DFT results

Formula & Symmetry & System & Method & Remark & Result & experimental value \\
\hline
Bi$_2$SeSCl$_2$ & Pmc2$_1$ & - & rev-vdW-DF2 & - & electron effective mass 0.40 electron masses & - \\
3R delafossite YCuO$_2$ & - & As replacing O (As$_\text{O}$), 1 in 14 & DD-RSH-CAM & doubtful: the run may have ended in a false, metastable or unconverged electronic or spin state & calculated widest gap near the Fermi level 2.392 eV; calculated gap between filled and empty levels 0.000 eV & undoped YCuO2 (phase not stated): optical gap 3.5 eV \\
RbPS$_3$ & Immm & neutral S vacancy (V$_\text{S}$) (3-fold site), 40-atom cell & DFT-HSE06 & - & calculated widest gap near the Fermi level 2.849 eV; calculated gap between filled and empty levels 2.849 eV & - \\
In$_2$S$_2$Te & I4$_1$md & Sb replacing S (Sb$_\text{S}$), 1 in 12 & rev-vdW-DF2 & doubtful & net spin moment of the cell 0.329 μB; largest spin moment on one atom 0.065 μB & - \\
V$_2$AuS$_4$ & Imm2 & - & HSE12s & - & calculated band gap 0.0 eV & - \\
Mg$_4$Rh$_2$IrAu & C2/m & - & DFT-PBEsol & - & density of states within about 0.4 eV of the Fermi level 0.399 states/eV per atom & - \\
hexagonal perovskite Ba$_5$Ta$_4$O$_{15}$ & - & Br replacing O (Br$_\text{O}$) (site 3 of 3), 1 in 15 & DFT-HSE06 & - & calculated widest gap near the Fermi level 3.974 eV; calculated gap between filled and empty levels 0.000 eV & Ba5Ta4O15 (P-3m1): optical gap 4.06 eV (undoped) \\
Fr$_2$TlRhF$_6$ & Fm-3m & Pb replacing Tl (Pb$_\text{Tl}$), 1 in 4 & DFT-PBEsol & - & net spin moment of the cell 1 μB; largest spin moment on one atom 0.216 μB & - \\
AuCuZn$_2$ & Pmmn & Co replacing Cu (Co$_\text{Cu}$), 1 in 8 & DFT-PBEsol & - & density of states within about 0.4 eV of the Fermi level 0.319 states/eV per atom; spin polarisation near the Fermi level -7.07 %; net spin moment of the cell 0.705 μB; largest spin moment on one atom 0.754 μB & - \\
Ca2RuH6 & Fm-3m & (111) surface, 16.4 Å film & DFT-PBEsol & - & electron affinity 1.6 eV & - \\
BaPbHf$_2$O$_6$ & Amm2 & neutral Ba self-interstitial (Ba$_\text{i}$), 30-atom cell, from the pure elements & SevenNet-0 (machine-learned potential) & doubtful & formation energy 1.7 eV & - \\
InAu2Bi & Pmmn & - & SOGGA & - & density of states within about 0.4 eV of the Fermi level 0.379 states/eV per atom & - \\
NbPtS4 & P2/m & - & rVV10 & doubtful: the cell and its end members may not have kept one structure & energy of mixing from PtS2 and NbS2 in the P-3m1 structure 125.4 meV/atom & - \\
(11-20)-oriented CoPtNi$_3$ surface & R3m & 6.4 Å film & DFT-PBEsol & - & density of states within about 0.2 eV of the Fermi level 1.441 states/eV per atom; spin polarisation near the Fermi level -69.08 %; largest spin moment on one atom 1.952 μB & - \\
ordered ZnTa$_{1.5}$Nb$_{0.5}$N$_4$ & R-3m & - & DFT-PBEsol & doubtful: the cell and its end members may not have kept one structure & energy of mixing from ZnTa2N4 and ZnNb2N4 in the Fd-3m structure 0.610 meV/atom & - \\
rocksalt GaP & Fm-3m & - & rSCAN & - & density of states within about 0.2 eV of the Fermi level 0.513 states/eV per atom; mean Fermi velocity 8.085 10⁵ m/s & - \\
(11-20)-oriented Pd$_2$TeSe$_6$ surface & P-31m & 6.7 Å film & DFT-r2SCAN & - & ionization energy 5.2 eV & - \\
(1 1 0)-oriented K$_2$Pd$_3$Te$_4$ surface & Fmmm & 11.4 Å film & DFT-PBEsol & - & surface energy 0.6 J/m² & - \\
(0 1 0)-oriented Mn$_3$ReO$_6$ surface & P2$_1$/c & 5.2 Å film & HSEsol & not the ground state; doubtful: this k-mesh is coarse for a metal & electron affinity 4.2 eV & - \\
In2Al2NAs3 & Pmm2 & - & DFT-r2SCAN & - & density of states within about 0.4 eV of the Fermi level 0.050 states/eV per atom & - \\
(1 0 0)-oriented Mn$_2$AlSi surface & I4/mmm & 3.7 Å film & PBEsol+DMFT & - & largest lasting moment of a d shell in the paramagnet 3.242 μB; largest instantaneous moment of a d shell 3.438 μB & - \\
Y$_6$C$_2$N & C2/m & neutral C vacancy (V$_\text{C}$), 36-atom cell, from the pure elements & DFT-PBEsol & - & formation energy 1.5 eV & - \\
SrPtAl$_3$ & Fmm2 & - & DFT-r2SCAN & - & volume 21 Å³ per atom & - \\
MoPd3 & R-3m & (11-20) surface, 8.2 Å film & PET-OMat-S (machine-learned potential) & - & surface energy 1.8 J/m² & - \\